Calculated properties

When Ir3CoGe2 in P-6m2, no. 187 (under 4 GPa) is calculated with r²SCAN, the relative change in volume ΔV/V_0 is -1.473 %.